1. zinc-blende GeSi [F-43m], Tl on Si's site: the study of a defect (r²SCAN, against HSE06's band edges) defect's formation energy in mid-gap, under the growth that favours it 1.55 eV
2. 8H-silicon carbide, copper in an interstitial position: the study of a defect (r²SCAN, against HSE06's band edges) defect's formation energy in mid-gap, under the growth that favours it 4.49 eV, interstitial's formation energy in mid-gap, from its element 4.49 eV
3. W2NCl9 [P21/c, no. 14], magnesium in an interstitial position: the study of a defect (r²SCAN+rVV10, against HSE06's band edges, with one trapped carrier's self-interaction removed) defect's formation energy in mid-gap, under the growth that favours it -0.40 eV, interstitial's formation energy in mid-gap, from its element -5.20 eV
4. Zr2ON2 [C2/m, no. 12], nickel in an interstitial position: the study of a defect (r²SCAN, against HSE06's band edges) defect's formation energy in mid-gap, under the growth that favours it 1.27 eV, interstitial's formation energy in mid-gap, from its element 1.27 eV